{"compound": "L12 AuAg3", "system": "(111) surface, 4.8 Å film", "method": "PET-OMAD-S (machine-learned potential)", "surface energy [J/m2]": 1.0}
{"compound": "InGa2As3", "space_group": "Imm2", "system": "(010) surface, 12.5 Å film", "method": "PBEsol", "remark": "doubtful: it includes the strain energy of another functional's geometry", "surface energy [J/m2]": 0.7}
{"compound": "MgCu4Sn", "space_group": "F-43m", "system": "Bi substituting for Sn, 1 in 4", "method": "PW91", "density of states within about 0.4 eV of the Fermi level [states/eV per atom]": 0.203}
{"compound": "HfNbO4", "space_group": "I41/amd", "method": "r2SCAN", "remark": "doubtful", "density of states within about 0.4 eV of the Fermi level [states/eV per atom]": 0.624}
{"compound": "Sc5GaN6", "space_group": "C2/m, No. 12", "system": "(100) surface, 20.3 Å film", "method": "PBE", "mean distance to the nearest neighbour [Å]": 2.202, "distance between the film's outermost nuclei [Å]": 17.93, "shortest distance between two atoms [Å]": 2.162}
{"compound": "ZnGeBr6", "space_group": "R3, No. 146", "method": "PBE+D3(BJ)", "elastic constant C33 [GPa]": 22.42, "elastic constant C44 [GPa]": 4.69, "Poisson's ratio (Hill average)": 0.271}
{"compound": "ordered W0.5Mo0.5Se2", "space_group": "Pmma, No. 51", "system": "nanosheet, 1 layer", "method": "HSE06@PBE", "ionization energy [eV]": 5.3}
{"compound": "Li4SrP2", "space_group": "R-3m, No. 166", "system": "(10-10) surface, 6.1 Å film", "method": "PBEsol", "ionization energy [eV]": 3.0}
{"compound": "In4BAs2Sb3", "space_group": "Cm, No. 8", "system": "lead at the indium position (Pb_{In}) (next to 4 Sb), 1 in 12", "method": "PBE", "density of states within about 0.4 eV of the Fermi level [states/eV per atom]": 0.163}
{"compound": "zinc-blende Si0.5Ge0.5", "space_group": "F-43m, No. 216", "method": "GFN1-xTB (tight binding)", "shear modulus (Hill average) [GPa]": 39.15, "Young's modulus (Hill average) [GPa]": 100.3, "elastic constant C11 [GPa]": 114.4, "elastic constant C12 [GPa]": 57.34, "elastic constant C44 [GPa]": 48.39, "Poisson's ratio (Hill average)": 0.281}
{"compound": "corundum-type In2O3", "space_group": "R-3c, No. 167", "system": "(0001) surface, 7.3 Å film", "method": "HSE06@PBE", "electron affinity [eV]": 4.9, "measured": "In2O3 (Ia-3): electron affinity 4.5 eV"}
{"compound": "ordered Mg0.5Cd0.5I1.25Cl0.75", "system": "nanosheet", "method": "PET-MAD-S 1.6 (machine-learned potential)", "formation energy [eV/atom]": -1.3}
{"compound": "TaMo", "space_group": "Cmmm, No. 65", "system": "niobium at the molybdenum position (Nb_{Mo}), 6.25% Nb", "method": "PBEsol", "lattice constant a [Å]": 3.204, "lattice constant b [Å]": 4.615, "lattice constant c [Å]": 4.448, "mean distance from the doped site to its 8 nearest neighbours [Å]": 2.800, "change in volume per atom [%]": 0.480}
{"compound": "Bi2ScSbSe2Te4", "space_group": "Pm", "system": "sheet, 1 layer", "method": "PBE+D3(BJ)", "theoretical smallest direct gap [eV]": 1.180}
{"compound": "Pb3C2Ge", "space_group": "P3m1", "system": "(11-20) surface, 6.0 Å film", "method": "PBE", "mean distance to the nearest neighbour [Å]": 2.128, "distance between the film's outermost nuclei [Å]": 5.199, "shortest distance between two atoms [Å]": 1.274}
{"compound": "W2Mo5", "space_group": "C2/m, No. 12", "system": "(001) surface, 10.5 Å film", "method": "r²SCAN+SOC", "theoretical band gap [eV]": 0.0}
{"compound": "ordered NbWS2.5Te1.5", "space_group": "Pm, No. 6", "method": "r²SCAN+D3(BJ)", "mean distance from Te to its 3 nearest neighbours [Å]": 2.783}
{"compound": "ZrTiVN3", "space_group": "P3m1, No. 156", "system": "neutral nitrogen-site vacancy (v_{N}) (next to 3 V and 3 Zr), 24-atom cell, from the pure elements", "method": "TPSS", "remark": "doubtful: it includes the strain energy of another functional's geometry", "formation energy [eV]": 2.1}
{"compound": "TaNbC2", "space_group": "P-3m1", "system": "neutral Ta vacancy, 32-atom cell, from the pure elements", "method": "PW91", "remark": "doubtful: it includes the strain energy of another functional's geometry", "formation energy [eV]": 5.9}
{"compound": "Fe7Co4Ni3", "space_group": "P4/mmm, No. 123", "system": "copper at the iron position (Cu_{Fe}) (site 3 of 4), 14.3% Cu", "method": "LDA", "density of states within about 0.4 eV of the Fermi level [states/eV per atom]": 1.070, "spin polarisation near the Fermi level [%]": -57.82, "net spin moment of the cell [μB]": 24.22, "largest spin moment on one atom [μB]": 2.649}
{"compound": "LiNbF6", "space_group": "R-3, No. 148", "system": "tantalum at the niobium position (Ta_{Nb}), 1 in 4", "method": "HSE06@PBE", "theoretical widest gap near the Fermi level [eV]": 8.117, "theoretical gap between filled and empty levels [eV]": 8.117}
{"compound": "RuCoAl12", "space_group": "Amm2, No. 38", "method": "PBEsol", "density of states within about 0.4 eV of the Fermi level [states/eV per atom]": 0.355}
{"compound": "TiRuGe", "space_group": "P4/nmm", "system": "(001) surface, 12.1 Å film", "method": "PBE", "work function [eV]": 3.8}
{"compound": "ordered Ge0.375Sn0.375Si0.25", "space_group": "Cm, No. 8", "method": "SevenNet-l3i5 (machine-learned potential)", "bulk modulus [GPa]": 59}
{"compound": "GaAl2Sb3", "space_group": "Cm, No. 8", "method": "PBEsol", "volume [Å³/atom]": 29}
{"compound": "GeSi2N4", "space_group": "P2_1/m, No. 11", "system": "(010) surface, 5.9 Å film", "method": "PBE", "remark": "doubtful: it includes the strain energy of another functional's geometry", "surface energy [J/m2]": 2.3}
{"compound": "Ga3As2Bi", "space_group": "I-4m2, No. 119", "system": "(100) surface, 4.2 Å film", "method": "LDA", "remark": "doubtful: it includes the strain energy of another functional's geometry", "surface energy [J/m2]": 0.5}
{"compound": "γ-Sn3N4", "system": "neutral tin-site vacancy (V_{Sn}) (4-fold site), 28-atom cell, Sn-rich", "method": "LDA", "remark": "doubtful: it includes the strain energy of another functional's geometry", "formation energy [eV]": 8.3}
{"compound": "ordered Cd0.25Zn0.75O", "space_group": "P3m1, No. 156", "system": "copper at the zinc position (Cu_{Zn}) (site 2 of 3), 1 in 12", "method": "PET-OMat-S (machine-learned potential)", "substitution energy [eV]": 2.5}
{"compound": "Ru", "system": "platinum on a lattice site (Pt_{Ru}), 1 in 36", "method": "SevenNet-0 (machine-learned potential)", "substitution energy [eV]": 0.0}
{"compound": "orthorhombic SiS2", "space_group": "Ibam, No. 72", "system": "neutral silicon-site vacancy (V_{Si}), 36-atom cell, S-rich", "method": "r²SCAN+D3(BJ)", "formation energy [eV]": 2.5}
{"compound": "Sn4P3", "space_group": "R-3m", "system": "As substituting for P (site 1 of 2), 1 in 12", "method": "PBEsol", "lattice constant a [Å]": 3.963, "lattice constant c [Å]": 35.16, "mean distance from the doped site to its 6 nearest neighbours [Å]": 2.817, "change in volume per atom [%]": 0.745}